Task: estimate the r2SCAN+rVV10 result for Rb2LiYCl6 in P21/c.
Answer: E above hull 0.0 meV per atom, cohesive energy per atom 4.04 eV atom⁻¹ and density ρ 2.96 g/cm3

Q: What does r²SCAN give for Sr6YGa(BO3)6 in R-3?
A: The mn* parallel to the (001) plane is 0.55 m0 and the me* along c is 0.56 m0.

Q: What does r²SCAN give for SrCu2TiS4 in I222?
A: The average electron effective mass is 1.50 m0.

Task: estimate the r²SCAN result for the platinum copper bismuth antimonide Pt7CuBi2Sb2 in I4/mmm.
Answer: mean atomic volume 21 Å3/atom

Q: What does r²SCAN give for FePS in Pmn21?
A: The formation energy from the elements is -0.5 eV atom⁻¹.

Task: estimate the r²SCAN result for MgAg6Zn8 intermetallic in R-3.
Answer: Bader volume averaged over Mg sites 6.9 Å³, Bader volume averaged over Ag sites 19.8 Å³ and Bader volume averaged over Zn sites 15.4 Å³

Task: estimate the r²SCAN result for Zr5N2 in C2/c.
Answer: (ρλ)_max (worst transport axis) 32.0 ×10⁻¹⁶ Ω m²

Q: What does r²SCAN give for Na5GaO4 in Pbca?
A: The average net Bader charge per Na atom is 0.85 e, the average net Bader charge per Ga atom is 1.75 e and the average net Bader charge per O atom is -1.50 e.

Task: estimate the r2SCAN+rVV10 result for C4H8Li2O8 in P-1.
Answer: G 14.1 GPa, tensile modulus 37.3 GPa, negative ratio of transverse to axial strain 0.32, density ρ 1.78 g/cm3, bulk modulus 31.4 GPa and universal anisotropy factor AU 2.1

Q: What does r²SCAN give for Pd8In2Bi intermetallic in C2/m?
A: The (ρλ)_max (worst transport axis) is 14.4 ×10⁻¹⁶ Ω m².

Task: estimate the r²SCAN result for the barium strontium tantalum oxide Ba5Sr2Ta3O15 in I4.
Answer: net spin moment 0.0 μB/atom

Task: estimate the r²SCAN result for the strontium manganese nitride Sr5Mn2N6 in C2/c.
Answer: computed min. direct gap 0.55 eV

Q: What does r2SCAN+rVV10 give for the cesium gold oxide CsAuO in I4/mmm?
A: The Bader volume averaged over Cs sites is 34.6 Å³, the Bader volume averaged over Au sites is 28.8 Å³ and the Bader volume averaged over O sites is 13.7 Å³.

Task: estimate the r²SCAN result for Sr3CaMg4 in P4/mmm.
Answer: Sr 4d contribution to N(EF) in states per eV per Sr atom 1.04 and Ca 3d contribution to N(EF) in states per eV per Ca atom 0.88

Task: estimate the r²SCAN result for the barium bismuth iridium oxide Ba2BiIr3O12 in C2/m.
Answer: maximum spin moment within an atomic sphere 0.72 Bohr magnetons

Task: estimate the r²SCAN result for the yttrium nickel silicide YNi2Si3 in I4/mmm.
Answer: N(EF) 0.47 per eV per atom